First-principles data

Pt2SSeSnTe4 in Cm, #8 / MS1 (remark: doubtful: it includes the strain energy of another functional's geometry) / excess enthalpy over a mechanical mixture of Cm SnPt2SSe5 and Cm SnPt2STe5: -3.044 meV/atom
Pt2SSe2SnTe3 in Cm, #8 / MS1 (remark: doubtful: it includes the strain energy of another functional's geometry) / excess enthalpy over a mechanical mixture of Cm SnPt2SSe5 and Cm SnPt2STe5: 33.26 meV/atom